First-principles data

LiSr₃SbO₆ (R3̄c), conduction electrons; r2SCAN with spin–orbit coupling; Seebeck coefficient (1e+18 cm⁻³ doping, 300 K) -384 μV/K; Seebeck coefficient (1e+19 cm⁻³ doping, 300 K) -195 μV/K; Seebeck coefficient (1e+20 cm⁻³ doping, 300 K) -60 μV/K
Mg₂ZrO₄ (C2/m), p-type carriers; HSE06 with spin–orbit coupling; Seebeck coefficient (1e+18 cm⁻³ doping, 300 K) 568 μV/K; Seebeck coefficient (1e+19 cm⁻³ doping, 300 K) 371 μV/K; Seebeck coefficient (1e+20 cm⁻³ doping, 300 K) 189 μV/K; Seebeck coefficient (1e+21 cm⁻³ doping, 300 K) 95 μV/K